crystal; space group; functional; remark; highest zone-center phonon [cm⁻¹]
hexagonal Hf1 N2 Zr1; P-6m2; PET-OMAD-S (machine-learned potential); without LO-TO splitting; 636